Calculated properties

When vanadium substituting for Sb (3-fold site) in stibnite antimony trisulfide [Pnma, no. 62] (12.5% V) is calculated with PBEsol+SOC, the net spin magnetisation per cell is 1.998 μ_B, the largest on-site spin moment is 1.899 μ_B and the magnitude of the largest atomic orbital magnetic moment is 0.072 μ_B.
We ran rev-vdW-DF2 on the (110) face of tetragonal InIr4Y5 [P4/mmm, no. 123] (4.7 Å film) (remark: doubtful) and found that its N(E) within ~0.2 eV of E_F is 0.561 states/eV per atom.
When V_{S}[0] (site 3 of 4) in monoclinic ordered SnSSe0.75Te0.25 [Pm, no. 6] (24-atom cell, from the pure elements) is calculated with PET-MAD-S 1.6 (machine-learned potential) (remark: doubtful: it includes the strain energy of another functional's geometry), the defect formation energy is 1.53 eV.
We ran PET-OMAD-S (machine-learned potential) on rhombohedral BiKSTe [R3m, no. 160] and found that its formation energy from the elements is -0.70 eV per atom.